When ordered K$_{0.5}$Na$_{0.5}$FeO$_{2}$ (space group Pc) is calculated with DFT (PBE), the largest atomic magnetic moment is 3.19 μB, the volume magnetization μ$_{0M}$ is 0.00 T and the ferromagnetic stabilization energy relative to the lowest competing magnetic order is -634 meV per magnetic atom.
When Ca4Co9O18 (space group Pbam) is calculated with a learned potential, on a structure that the potential relaxed and DFT didn't, the volume after relaxation with a machine-learning interatomic potential instead of DFT is 10.00 Å3/atom, the MLFF formation energy E$_{form}$ of the MLFF-optimised structure without DFT re-optimisation is -1.749 eV atom⁻¹ and the machine-learned force field energy above the hull of competing phases (MLFF-optimised geometry, not optimised by DFT) is 140 meV per atom.
When Ba$_{3}$Si$_{2}$B$_{6}$O$_{16}$ (space group P$\bar{1}$) is calculated with evGW0 from r2SCAN, the minimum direct band gap (evGW0) is 9.11 eV.
We ran r2SCAN+rVV10 on Li$_{4}$NCl (space group R$\bar{3}$m) and found that its incompressibility is 44 GPa.
When Li2GeN2 (space group P-3m1) is calculated with HSE06 hybrid DFT, the average volume per atom is 8.4 Å3/atom.
We ran r2SCAN meta-GGA on EuBe3Al2O7 (space group R3m) and found that its theoretical density is 4.93 g/cm^3, its formation energy ΔE$_{cp}$ relative to the most competing phases is 18 meV per atom and its cohesive energy is 6.25 eV atom⁻¹.
Experiment gives Sr3Ga2P4 (C2/c) a density of 3.931 g/cm³ (monoclinic, single crystal, 200 K, X-ray density). We ran HSE06 hybrid DFT on Sr$_{3}$Ga$_{2}$P$_{4}$ (space group C2/c) and found that its computed minimum direct band gap is 1.88 eV and its theoretical density is 3.89 g/cm^3.
When cubic iron(II) molybdate (space group F-43m) is calculated with the learned potential PET-OMATPES, at its own relaxed structure and not DFT's, the MLIP equilibrium volume V$_{0}$ is 25.30 Å3/atom, the formation energy after relaxation with a machine-learned potential only is -1.806 eV atom⁻¹ and the ML-predicted energy above hull at the ML-relaxed geometry is 93 meV per atom.
Experimentally, ThTi2O6 (C2/m) has a formation enthalpy of -3095 kJ/mol, or -3.5642 eV/atom (brannerite, drop solution calorimetry). We ran DFT (PBEsol) on ThTi2O6 (space group C2/m) and found that its ΔE$_{f}$ is -3.40 eV atom⁻¹.
We ran r2SCAN+rVV10 on BeGeF$_{4}$ (space group P2$_{1}$/m) and found that its E$_{exf}$ per unit area is 19.1 meV Å⁻².
We ran r2SCAN meta-GGA on CeTl (space group Cmcm) and found that its magnetization M is 0.62 μB per atom.
We ran r2SCAN+U+rVV10 on Na$_{2}$MnF$_{5}$ (space group P$\bar{1}$) (remark: the magnetic order is undecided) and found that its largest atomic magnetic moment is 3.26 μB, its volume magnetization μ$_{0M}$ is 0.46 T and its ferromagnetic stabilization energy relative to the lowest competing magnetic order is 0.0 meV per magnetic atom.
When AgVF7 (space group P21/m) is calculated with r2SCAN+U, the largest atomic magnetic moment is 0.47 μB, the volume magnetization μ$_{0M}$ is 0.00 T and the ferromagnetic stabilization energy relative to the lowest competing magnetic order is -86 meV per magnetic atom.
We ran DFT (PBE) on Na$_{3}$CuF$_{6}$ (space group P2$_{1}$/c) and found that its largest atomic magnetic moment is 1.11 μB, its volume magnetization μ$_{0M}$ is 0.18 T and its ferromagnetic stabilization energy relative to the lowest competing magnetic order is 0.0 meV per magnetic atom.
As measured, BiBr3 (P21/c) has a formation enthalpy of -276 kJ/mol, or -0.715 eV/atom (298 K). When BiBr$_{3}$ (space group P2$_{1}$/c) is calculated with r2SCAN+D4, the ΔE$_{f}$ is -0.80 eV atom⁻¹.
We ran r2SCAN+rVV10 on RbY3Te5 (space group C2/m) and found that its average volume per atom is 36.9 Å3/atom.